## MoSi2 (molybdenum disilicide) (#139), silver atom occupying a molybdenum lattice site
r²SCAN results
remark: not checked against measurements; may not be converged with the cell's size
solution energy of Ag relative to bulk Ag and bulk Mo: 4.50 eV

## La atom inserted into amorphous Si3N4, charge 0, mean over cells' lowest sites
DD-PBE0 on r²SCAN geometries results
remark: not checked against measurements; a learned potential made the glass; the guest binds to a flaw of the glass in some cells; charge or spin leaves the guest in some cells
solution energy relative to a free lanthanum atom: -5.05 eV

## RuAl (ruthenium aluminide) (#221), V_Ru–Cl complex, Cl next to 8 Al and 3 Ru, including the vacancy's formation, Cl taken from HCl with release of H2, removed Ru referred to the pure element
PBEsol on rescaled r²SCAN geometries results
remark: not checked against measurements
solution energy without ZPE correction: 3.59 eV
solution energy with zero-point vibrational energy (ZPVE) evaluated at the r2SCAN level: 3.57 eV

## ZrB2 (zirconium diboride) (#191), molybdenum at an interstitial site
RPBE on r²SCAN geometries results
remark: not checked against measurements; may not be converged with the cell's size; it pushes an atom of B off its site
impurity formation energy of Mo with μ_Mo = E_bulk(Mo): 11.66 eV

## amorphous Si2N2O, one Ar atom, at one cell's lowest site, centred 2.65 Å from the nearest atom of the undisturbed glass, closest contact Ar to N 2.79 Å
PBE0-D3(BJ) on r²SCAN+rVV10 geometries results
remark: not checked against measurements; a learned potential made the glass; bonds of the glass change; counted from a lower form of the glass
solution energy (relative to the free gas, negative if bound): 0.28 eV

## bridged organosilica glass (SiCOH) with 25% CH2 and 75% O bridges (simulated as Si32C16O48H32), one HF molecule, at one cell's lowest site, centred 2.26 Å from the nearest atom of the undisturbed glass, closest contact H to O 1.65 Å
r²SCAN+rVV10 results
remark: not checked against measurements; the glass is a bond-switching model
solution energy (relative to the free gas, negative if bound): -0.58 eV
E_sol(with ZPE) − E_sol(without ZPE): 0.07 eV

## NiAl (Pm-3m), P trapped at a vacancy of Ni, P next to 8 Al and 6 Ni, including the vacancy's formation, P taken from PH3 with release of H2, removed Ni referred to the pure element
r²SCAN+rVV10 on rescaled r²SCAN geometries results
remark: not checked against measurements
solution energy without ZPE correction: 2.07 eV
solution energy with zero-point vibrational energy (ZPVE) evaluated at the r2SCAN level: 1.87 eV

## Si3N4 in non-crystalline form, one H2 molecule, at one cell's lowest site, centred 2.39 Å from the nearest atom of the undisturbed glass, closest contact H to N 2.24 Å
PBE0-D3(BJ) on r²SCAN+rVV10 geometries results
remark: not checked against measurements; a learned potential made the glass; for the intact gas, which may also react with the glass
solution energy (relative to the free gas, negative if bound): 0.21 eV

## Ta2N (ditantalum nitride) (#162), copper atom occupying a nitrogen lattice site, the lowest of the inequivalent sites
r²SCAN results
remark: not checked against measurements
solution energy of Cu relative to bulk Cu and N2: 6.32 eV

## Ir atom inserted into amorphous Zr41Si11N48, relaxed from the largest voids, mean over sites
r²SCAN results
remark: not checked against measurements; a learned potential made the glass
solution energy with bulk iridium as the reference state: -0.19 eV

## HfN (hafnium nitride) (#225), manganese atom occupying a hafnium lattice site, rich limits set by the pure elements or spontaneous vacancies, ignoring other compounds
PBEsol on r²SCAN geometries results
remark: not checked against measurements
heat of solution of bulk manganese at the Hf-rich limit: 2.79 eV
heat of solution of bulk manganese at the N-rich limit: 0.89 eV

## a-C:H with a hydrogen content of 36 at.% (simulation cell C96H54), one HF molecule, at one cell's lowest site, centred 2.1 Å from the nearest atom of the undisturbed glass, closest contact H to C 1.95 Å
r²SCAN+rVV10 results
remark: not checked against measurements; the glass is a bond-switching model
solution energy (relative to the free gas, negative if bound): -0.49 eV
E_sol(with ZPE) − E_sol(without ZPE): 0.05 eV

## VN (vanadium nitride) (#187), V_N–H complex, H next to 6 V and 8 N, including the vacancy's formation, H taken from H2 gas, removed N referred to the pure element
r²SCAN results
remark: not checked against measurements
solution energy without ZPE correction: 3.79 eV
ZPE-corrected solution energy: 3.83 eV

## Ta2C (tantalum hemicarbide) (#164), aluminum atom occupying a carbon lattice site, rich limits set by the pure elements or spontaneous vacancies, ignoring other compounds
optB86b-vdW on r²SCAN geometries results
remark: not checked against measurements
heat of solution of bulk aluminum at the Ta-rich limit: 4.43 eV
heat of solution of bulk aluminum at the C-rich limit: 6.42 eV

## Ru (ruthenium) (#194), substitutional silicon dopant
RPBE on r²SCAN geometries results
remark: not checked against measurements
impurity formation energy of Si with μ_Si = E_bulk(Si): -0.50 eV

## Pb atom inserted into amorphous Si3N4, charge +2, Fermi level at mid-gap, mean over cells' lowest sites
HSE06 on r²SCAN geometries results
remark: not checked against measurements; a learned potential made the glass; the guest binds to a flaw of the glass in some cells
solution energy relative to a free lead atom: -0.27 eV

## Zn atom inserted into amorphous ZrO2, charge 0, mean over cells' lowest sites
r²SCAN results
remark: not checked against measurements; a learned potential made the glass; charge or spin leaves the guest in some cells
solution energy with bulk zinc as the reference state: 1.50 eV
solution energy relative to a free zinc atom: 0.02 eV

## TaSi2 (tantalum disilicide) (#180), zinc atom occupying a silicon lattice site, rich limits set by the pure elements or spontaneous vacancies, ignoring other compounds
r²SCAN results
remark: not checked against measurements
heat of solution of bulk zinc at the Ta-rich limit: -0.07 eV
heat of solution of bulk zinc at the Si-rich limit: 0.62 eV

## Ni (Fm-3m), interstitial Cl, ferromagnetic, most stable site, Cl next to 6 Ni, Cl taken from Cl2 gas
r²SCAN on rescaled RPBE geometries results
remark: not checked against measurements; this functional tends to overestimate metals' moments
solution energy without ZPE correction: 5.06 eV
E_sol incl. RPBE ZPE: 5.10 eV

## hydrogenated amorphous silicon carbonitride (SiCN:H) with 21% H (modelled as Si46N32C26H28), one NO molecule, at one cell's lowest site, centred 2.41 Å from the nearest atom of the undisturbed glass, closest contact N to H 2.19 Å
r²SCAN on r²SCAN+rVV10 geometries results
remark: not checked against measurements; the glass is a bond-switching model; the search can miss sites where the gas takes an electron or reacts; for the intact gas, which may also react with the glass
solution energy (relative to the free gas, negative if bound): -0.12 eV

## amorphous GeS2, one He atom, at one cell's lowest site, centred 3.64 Å from the nearest atom of the undisturbed glass, closest contact He to S 3.65 Å
r²SCAN on r²SCAN+rVV10 geometries results
remark: not checked against measurements; a learned potential made the glass
solution energy (relative to the free gas, negative if bound): 0.00 eV

## Si-rich hydrogenated amorphous silicon nitride (a-SiN:H, 13 at.% H, Si52N56H16 supercell), one H2O molecule, at one cell's lowest site, centred 1.98 Å from the nearest atom of the undisturbed glass, closest contact H to H 1.79 Å
r²SCAN on r²SCAN+rVV10 geometries results
remark: not checked against measurements; the glass is a bond-switching model; for the intact gas, which may also react with the glass
solution energy (relative to the free gas, negative if bound): -0.09 eV

## TiN (titanium nitride) (#225), V_N–B complex, B next to 6 Ti, including the vacancy's formation, B taken from α-rhombohedral B, removed N referred to the pure element
r²SCAN+rVV10 on rescaled r²SCAN geometries results
remark: not checked against measurements
solution energy without ZPE correction: 2.73 eV

## W2C (ditungsten carbide) (#162), ruthenium atom occupying a tungsten lattice site
r²SCAN results
remark: not checked against measurements
solution energy of Ru relative to bulk Ru and bulk W: 0.56 eV

## Ir atom inserted into amorphous SiO2, charge +1, Fermi level at mid-gap, mean over cells' lowest sites
r²SCAN+rVV10 on r²SCAN geometries results
remark: not checked against measurements; a learned potential made the glass
solution energy with bulk iridium as the reference state: 5.56 eV
solution energy relative to a free iridium atom: -2.01 eV

## an extra Mg atom in amorphous MgSiO3, charge 0, mean over cells' lowest sites
HSE06 on r²SCAN geometries results
remark: not checked against measurements; a learned potential made the glass
solution energy relative to a free magnesium atom: -1.74 eV

## IrO2 (iridium oxide) (#136), hydrogen at an interstitial site, most stable site, H next to 1 O, H taken from H2 gas
r²SCAN results
remark: not checked against measurements
solution energy without ZPE correction: 0.03 eV
ZPE-corrected solution energy: 0.22 eV

## Cu atom inserted into amorphous SrTiO3, charge +1, Fermi level at mid-gap, mean over cells' lowest sites
DD-PBE0 on r²SCAN geometries results
remark: not checked against measurements; a learned potential made the glass
solution energy relative to a free copper atom: -2.93 eV

## hydrogenated amorphous silicon nitride (a-SiN:H, 20 at.% H, Si44N62H26 supercell), one triplet O2 molecule, at one cell's lowest site, centred 3.02 Å from the nearest atom of the undisturbed glass, closest contact O to H 2.55 Å
PBE0-D3(BJ) on r²SCAN+rVV10 geometries results
remark: not checked against measurements; the glass is a bond-switching model; the search can miss sites where the gas takes an electron or reacts
solution energy (relative to the free gas, negative if bound): -0.28 eV

## Os (osmium) (#194), hydrogen at an interstitial site, most stable site, H next to 6 Os, H taken from H2 gas
PBEsol on rescaled r²SCAN geometries results
solution energy without ZPE correction: 0.71 eV
solution energy with zero-point vibrational energy (ZPVE) evaluated at the r2SCAN level: 0.75 eV

## NiSi (nickel monosilicide) (#62), tin atom occupying a silicon lattice site
RPBE on r²SCAN geometries results
remark: not checked against measurements
solution energy of Sn relative to bulk Sn and bulk Si: 1.25 eV

## interstitial La atom in organosilicate glass (SiCOH) with 25% CH2 bridges, charge +2, Fermi level at mid-gap, mean over cells' lowest sites
r²SCAN+rVV10 on r²SCAN geometries results
remark: not checked against measurements; the glass is a bond-switching model
solution energy with bulk lanthanum as the reference state: 0.45 eV
solution energy relative to a free lanthanum atom: -3.77 eV